Calculated properties

Ag3Tl2BiO6 in C2/m was studied in r²SCAN+D4, where its formation energy from the elements equals -0.67 eV atom⁻¹. ordered In0.25Al0.75N in R3m (ε_biax = +3.6% in the (0001) plane, all other strains zero) was studied in DD-r²SCANH, where its calculated bandgap energy equals 2.92 eV.